r2SCAN run on a-InGaZnO (In:Ga:Zn = 1:4:1), nearest metal to an H on metal at interstitial H (charge -1) (remark: such values missed their lab check; a learned potential made the glass; some sites include a lasting rearrangement of the glass; most sites probably have a lower form) finished: max abs(C_Q) of ⁷¹Ga for 21 sites with Ga as that atom = 31.6 MHz, 1σ site-to-site scatter of the unsigned ⁷¹Ga quadrupole coupling C_Q (e²qQ/h) for 21 sites where the atom in question is Ga = 6.3 MHz, mean absolute value of the quadrupole coupling C_Q of ⁷¹Ga at the 7 sites bonded to 3 O atoms and 1 H atoms = 17.7 MHz, mean absolute value of the quadrupole coupling C_Q of ⁷¹Ga at the 10 sites bonded to 4 O atoms and 1 H atoms = 20.6 MHz, mean absolute value of the quadrupole coupling C_Q of ⁷¹Ga at the 4 sites bonded to 5 O atoms and 1 H atoms = 18.5 MHz